With PBE, we obtain for YAl3F12 [No. 229] a ΔH_mix relative to YF3 (Pm-3m) and AlF3 (Pm-3m) of 54.28 meV/atom.